transition-state theory on optB88-vdW//r2SCAN+rVV10 run on clean ruthenium (0001) surface, reaction Ru(tmm)(CO)3 → Ru(tmm)(CO)2* + CO* (Ru(tmm)(CO)3 = tricarbonyl(trimethylenemethane)ruthenium) at a full inhibitor layer of butylsilane (bound by SiH3(nBu) → SiC4H10* + H2; 6.3 per nm²), less one molecule per cell,, 1.57 nm² cell, gas at 10 Pa (remark: not checked against measurements; a higher saddle may lie on the way; a spectator ligand has slipped on or left its metal; from a constrained structure, not a true saddle; other bonds change too; the inhibitors move aside, over an unknown barrier; the product can fall back, so it assumes a further step that takes 1 s; the reference layer relaxed to a lower form; with estimated vibrations) finished: common logarithm of the net per-site reaction rate in s⁻¹ at 150 °C, competition from other reactions ignored = -45.6, common logarithm of the net per-site reaction rate in s⁻¹ at 250 °C, competition from other reactions ignored = -39.6, common logarithm of the net per-site reaction rate in s⁻¹ at 350 °C, competition from other reactions ignored = -35.5
transition-state theory on r2SCAN+rVV10 run on clean tungsten (110) surface, reaction Hf(NMe2)4 → C8H23HfN4* + H* (by C-H scission; Hf(NMe2)4 = tetrakis(dimethylamido)hafnium) at a full inhibitor layer of tris(dimethylamino)(methyl)silane (bound by SiMe(NMe2)3 → SiC5H15N2* + C2H6N*; 1.3 per nm²), 1.48 nm² cell, gas at 10 Pa (remark: not checked against measurements; an unconfirmed saddle; the inhibitors move aside, over an unknown barrier; with estimated vibrations) finished: Arrhenius E_a of the reaction from the adsorbed state at 250 °C = 1.60 eV, log10 of the prefactor of the reaction from the adsorbed state in s⁻¹ at 250 °C = 8.5, log10 k_fwd (k_fwd in s⁻¹, adsorbed reactant) at 250 °C = -6.9, lg of the reactive collision probability at the surface at 250 °C = -18.1